First-principles data

crystal  space group  system  functional  remark  result
rhombohedral BaTiO3  R3m  Ir on Ti's site  r2SCAN with HSE06 band edges  spin-orbit coupling matters here, and is left out; less sure for a partly filled d or f shell; the host's gap is unsure  transition level above valence band (+3/+2) 0.78 eV; transition level below conduction band (+3/+2) 3.18 eV
Ir atom inserted into amorphous WO$_3$  -  average of the lowest-energy sites of the cells  PBEsol on r2SCAN geometries  not checked against measurements; a learned potential made the glass; charge or spin leaves the guest in some cells  transition level above valence band (+3/+2) 1.53 eV; transition level above valence band (+2/+1) 1.90 eV
CaF$_2$  Fm$\bar{3}$m  La incorporated on the Ca sublattice (La$_{\mathrm{Ca}}$), total magnetization (μB): 1 for q = 0, 0 for q = -1, metastable minimum for q = 0  DFT-HSE06  -  transition level above valence band (0/-1) 8.47 eV; transition level below conduction band (0/-1) 0.97 eV
ordered Ga$_{0.75}$Al$_{0.25}$P  P$\bar{4}$3m  Zn incorporated on the Al sublattice (Zn$_{\mathrm{Al}}$), ordered alloy  r2SCAN with HSE06 band edges + a hydrogenic model with r2SCAN's band mass  this method missed its lab check  transition level above valence band (0/-1) 0.08 eV; transition level below conduction band (0/-1) 2.21 eV
Y$_3$Al$_5$O$_{12}$ garnet  -  Ag incorporated on the Y sublattice (Ag$_{\mathrm{Y}}$)  DFT-HSE06  less sure for a partly filled d or f shell; a charge may not be stable; the carriers may be the host's own; the host's gap may be too narrow  transition level above valence band (+2/+1) 0.43 eV; transition level below conduction band (+2/+1) 5.86 eV
ordered Ga$_{0.875}$Al$_{0.125}$As  F$\bar{4}$3m  Ca incorporated on the Ga sublattice (Ca$_{\mathrm{Ga}}$), ordered alloy, 24g, As×4 at 2.46 Å on average  DFT-HSE06  spin-orbit coupling matters here, and is left out; may be too deep; not checked against measurements  transition level above valence band (0/-1) 0.24 eV; transition level below conduction band (0/-1) 1.25 eV
an adatom of Pd on free-standing monolayer 1T-ZrSe2  -  -  r2SCAN+rVV10 + SOC  such values missed their lab check  transition level above valence band (+2/0) -0.70 eV; transition level below conduction band (+2/0) 1.39 eV; transition level relative to the vacuum level (+2/0) -6.53 eV
ordered GeSe$_{0.75}$S$_{0.25}$  P$\bar{1}$  H incorporated on the S sublattice (H$_{\mathrm{S}}$), ordered alloy  DFT-HSE06  this method missed its lab check  transition level above valence band (+1/-1) 0.82 eV; transition level below conduction band (+1/-1) 0.65 eV
Nb on Te's site in free-standing monolayer 2H-MoTe2  -  -  r2SCAN+rVV10 + SOC  such values missed their lab check  transition level above valence band (+1/0) 0.38 eV; transition level below conduction band (+1/0) 0.66 eV; transition level relative to the vacuum level (+1/0) -4.57 eV; transition level above valence band (0/-1) 0.83 eV; transition level below conduction band (0/-1) 0.21 eV; transition level relative to the vacuum level (0/-1) -4.12 eV
cubic diamond (C)  -  complex of substitutional Al and substitutional Mg (Al$_{\mathrm{C}}$–Mg$_{\mathrm{C}}$), lowest-energy structure taken separately for each charge  DFT-HSE06  -  transition level above valence band (0/-1) 1.50 eV; pressure coefficient of the transition level's height above the valence band (0/-1) 2 meV/GPa; pressure coefficient of the transition level's depth below the conduction band (0/-1) 4 meV/GPa
cuprite (Cu$_2$O)  -  C incorporated on the O sublattice (C$_{\mathrm{O}}$)  r2SCAN with HSE06 band edges  spin-orbit coupling matters here, and is left out; a charge may not be stable  transition level above valence band (+1/0) 0.53 eV; transition level below conduction band (+1/0) 1.51 eV
Al7BN8  Cm  interstitial Cr, an ordered alloy  r2SCAN with HSE06 band edges  a lower state may be missing; less sure for a partly filled d or f shell; the host's gap may be too narrow  transition level above valence band (+1/0) 3.07 eV; transition level below conduction band (+1/0) 2.02 eV; transition level above valence band (0/-1) 3.50 eV; transition level below conduction band (0/-1) 1.59 eV
extra Ti atom in organosilicate glass (SiCOH) with CH$_2$ as a quarter of its bridges  -  average of the lowest-energy sites of the cells  DD-PBE0 on r2SCAN geometries  not checked against measurements; the glass is a bond-switching model  transition level above valence band (+3/+2) 1.05 eV; transition level above valence band (+2/+1) 4.10 eV; transition level above valence band (+1/0) 5.08 eV
wurtzite GaN  P63mc  P on N's site next to a vacancy of N, net spin 0 μB at charge +3 and 1 μB at charge +2  DFT-r2SCAN  one charge is never the lowest (negative U); one charge would lose its carrier to a band; this method missed its lab check  transition level above valence band (+3/+2) -0.09 eV; transition level below conduction band (+3/+2) 2.46 eV
Pb2ZrTiO6  R3m  Rh on Ti's site  DFT-HSE06  less sure for a partly filled d or f shell; the carriers may be the host's own; a charge may not be stable; the host's gap is unsure  transition level above valence band (-1/-3) 3.39 eV; transition level below conduction band (-1/-3) 0.53 eV
zinc blende CdS  -  Re incorporated on the Cd sublattice (Re$_{\mathrm{Cd}}$)  DFT-HSE06  spin-orbit coupling matters here, and is left out; less sure for a partly filled d or f shell  transition level above valence band (+3/+2) 0.51 eV; transition level below conduction band (+3/+2) 1.59 eV; transition level above valence band (+2/+1) 1.01 eV; transition level below conduction band (+2/+1) 1.09 eV; transition level above valence band (+1/0) 1.98 eV; transition level below conduction band (+1/0) 0.13 eV